SevenNet-l3i5 (machine-learned potential) predicts that a neutral Ga-site vacancy (V_Ga) in AgGaAl5 (P4/mmm) (28-atom simulation cell, with respect to the elemental phases) has a ΔE_f of 0.50 eV.
r²SCAN predicts that a neutral Ge-site vacancy (V_Ge) (site 2 of 13) in SnGe13 (P1) (28-atom supercell, Sn-rich conditions) has a ΔE_f of 2.76 eV.
r²SCAN gives Sn on the Ga site (Sn_Ga) in YPd5Ga (P4/mmm) (substituted fraction x = 1/4) a D(E) averaged from about 0.4 eV below to about 0.4 eV above E_F of 0.307 states/eV per atom.
HSE predicts that Ni substituting for Cu in TiCoCuAl (F-43m) (1 in 8) has a substitution energy of -1.01 eV.
MS-PBEl predicts that the (010) surface of B5PAs2Sb2 (Imm2) (5.2 Å film) has a WF of 5.20 eV.
r2SCAN+D3(BJ) predicts that As3SeS2Cl3 (R3) has a m_h* (harmonic average over directions) of 0.928 m_0, a maximum zone-centre vibrational frequency of the computational cell of 334.6 cm-1 and an alloy formation enthalpy from the P3m1 parent compounds AsSeCl and AsSCl of 0.440 meV/atom.
HSE gives Ni6SnTeSe (I4mm) a D(E) averaged from about 0.2 eV below to about 0.2 eV above E_F of 0.430 states/eV per atom.
optB88-vdW gives the HfMoN(110) surface (P4/nmm) (9.0 Å slab) a WF of 4.00 eV.
AM05 gives the LiSrP(11-20) surface (P6_3/mmc) (6.5 Å slab) a CBM depth below vacuum of 2.46 eV.
r²SCAN gives the MAX-phase Ti2GaN(10-10) surface (7.7 Å slab) a D(E) averaged from about 0.2 eV below to about 0.2 eV above E_F of 0.720 states/eV per atom.
LDA predicts that MgNi (P6_3/mmc) (remark: doubtful: it includes the strain energy of another functional's geometry) has a formation energy per atom of -0.15 eV atom⁻¹.
GFN1-xTB (tight binding) gives GaAl2P3 (Cc) an elastic Debye temperature θ_D of 434.6 K.